Computed values

| Formula | Space group | Case | Method | Formation energy [eV] |
|---|---|---|---|---|
| orthorhombic Li2BaSi | Pmmn | neutral Ba self-interstitial, vs. pure elements, 32 atoms/cell | GGA-PBE | 2.2 |